Simulation summary

## AlNb3Zr2GeSi2 in Pnma, orthorhombic, species: O2
DFT (r2SCAN) results
negative of the reaction energy for O2 uptake: 10.38 eV per molecule
relative mass taken up as O2 in the first step: 1.2 %

## WTiC2 in R3m, rhombohedral, species: O2
DFT (r2SCAN) results
negative of the reaction energy for O2 uptake: 7.90 eV per molecule
relative mass taken up as O2 in the first step: 4.2 %

## Sc2As in P4/nmm, species: O2
DFT (r2SCAN) results
negative of the reaction energy for O2 uptake: 12.85 eV per molecule
relative mass taken up as O2 in the first step: 4.9 %